Computed values

Compound	Space group	Theory	Remark	Result
NaBeP	#129	DFT (r2SCAN)	without LO-TO splitting	highest optical phonon frequency at Γ 600 cm^-1
Sn2(PO4)Cl (tin(II) chloride phosphate)	#40	DFT (r2SCAN)	-	net spin moment 0.0 μB/atom
elpasolite Cs2KYF6	-	hybrid DFT (HSE06)	-	computed Eg 8.8 eV
CsCdP	P4/nmm	r2SCAN+rVV10	-	theoretical density 5.26 g/cm³; E_hull (compound itself excluded from the hull) -77 meV per atom; E_coh per atom 2.38 eV/atom